First-principles data

Formula; Case; Functional; Remark; IR band intensity per simulation cell (electric field along the surface normal) [km/mol]
(101)-oriented alpha-cristobalite SiO2 with 4.9 Q3 Si-OH surface sites per nm²; "band of the bend of OH bonded to Si (mixed with the Si-O stretch of OH bonded to Si; motion of the slab's own bonds; one mode per cell) at the reacting site before the step O-H* + Si(nPr)Cl3 → O-Si(nPr)Cl2* + HCl, lateral cell size 1.6 nm²"; r2SCAN+rVV10; not checked against measurements; 2.2